{"formula": "ordered Sn0.5Ge0.25Si0.25", "sg": "R3m", "case": "neutral tin vacancy defect (Vac_Sn) (next to 1 Si and 3 Sn), cell size N_atoms = 28", "xc": "r2SCAN", "DOS within ~0.4 eV of E_F [states/eV per atom]": 0.236}